First-principles data

Within LAK, Sn₃SSe₅ (#146) (-0.75% (0001) biaxial strain) is found to have an average electron effective mass of 0.33 mₑ.

Within PW91, ZrHfO₄ (#115) is found to have an average electron effective mass of 0.87 mₑ.

Zn2SSe (P3m1) (-1% uniaxial strain along [11-20]) was studied in DFT (PBE), where its volume per atom equals 21.8 Å³/atom.

rhodochrosite (MnCO3) (R-3c) (-1.5% biaxial strain in the (10-10) plane, other dimensions held) was studied in DFT (PBE) (remark: doubtful), where its hole effective mass m_h* harmonically averaged over directions equals 3.316 mₑ.